Simulation summary

## Ca4PbTe5 (I4/mmm), at 0.5 GPa
r2SCAN results
volume change: -1.197 %

## Ga4BP4Sb (R3m), at 9 GPa
r2SCAN results
volume change: -8.732 %

## scheelite-type zirconium germanate, pressure: 10 GPa
PBEsol results
volume change: -4.023 %

## Mg1 N2 Zr1 (R-3m), pressure: 10 GPa
r2SCAN results
volume change: -4.663 %

## Fe3 V1 Zr2 (R-3m), pressure: 12 GPa
r2SCAN results
remark: doubtful
volume change: -8.066 %

## kesterite CZTSe (I-4), pressure: 6 GPa
r2SCAN results
volume change: -7.450 %

## ordered In0.2Al0.8P (R3m), pressure: 1.5 GPa
HSE06 results
volume change: -1.677 %

## Si5 Sn1 (I-4m2), pressure: 3 GPa
r2SCAN results
volume change: -3.250 %

## ordered In2.5Ga0.5S4 (I-4), pressure: 8 GPa
r2SCAN results
volume change: -17.34 %

## GdSnN (P4/nmm), at 2 GPa
PBEsol results
volume change: -3.741 %

## aluminium oxide (P6_3/mmc), pressure: 12 GPa
r2SCAN results
volume change: -4.513 %

## Cu2 In1 O2 Sc1 Te2 (P4mm), pressure: 5 GPa
r2SCAN results
volume change: -6.535 %

## ordered Sc0.5Al0.5N (R-3m), pressure: 10 GPa
r2SCAN results
volume change: -3.811 %

## ordered Mg0.5Zn0.5O (P4/nmm), pressure: 8 GPa
r2SCAN results
volume change: -3.969 %

## V2S3 (R-3c), at 2 GPa
r2SCAN results
volume change: -1.501 %

## alpha-krypton difluoride, pressure: 6 GPa
HSE06+D3 results
volume change: -24.09 %

## magnesium orthosilicate (I-42d), pressure: 3 GPa
r2SCAN results
volume change: -3.987 %

## C5 N4 (R3c), pressure: 2 GPa
HSE06+D3 results
volume change: -14.10 %

## Rb2CdF2Cl2 (I4/mmm), at 6 GPa
r2SCAN results
volume change: -12.72 %

## ordered MgS0.5Te0.5 (P3m1), pressure: 4 GPa
r2SCAN results
volume change: -7.280 %

## ordered SnS1.75Se0.25 (R3m), pressure: 4.5 GPa
r2SCAN results
volume change: -8.185 %

## SnTiS2Se2 (P3m1), at 2 GPa
r2SCAN+rVV10 results
volume change: -5.319 %

## Ga3 Os1 (P4_2/mnm), pressure: 9 GPa
r2SCAN results
volume change: -5.680 %

## C1 Ge1 Si6 (R3m), pressure: 5 GPa
r2SCAN results
volume change: -4.378 %

## Co2 Ge1 Ni1 Si1 (P-6m2), pressure: 3 GPa
r2SCAN results
volume change: -1.427 %

## MgCdGe2As4 (I-4), at 1 GPa
HSE06 results
volume change: -1.580 %

## α-magnesium hydride, pressure: 1.5 GPa
r2SCAN results
volume change: -2.668 %

## Al1 B2 N3 (I-4m2), pressure: 12 GPa
r2SCAN results
volume change: -3.557 %

## molybdenum dinitride (P-6m2), pressure: 2.5 GPa
r2SCAN results
volume change: -0.735 %

## ordered Mg0.5Cd0.5Se0.5Te0.5 (R3m), pressure: 2 GPa
r2SCAN results
volume change: -4.131 %

## Al2 Ga1 Sb3 (P3m1), pressure: 2 GPa
r2SCAN results
volume change: -3.293 %

## ordered In0.25Al0.75As0.5Sb0.5 (R3m), pressure: 6 GPa
HSE06 results
volume change: -7.999 %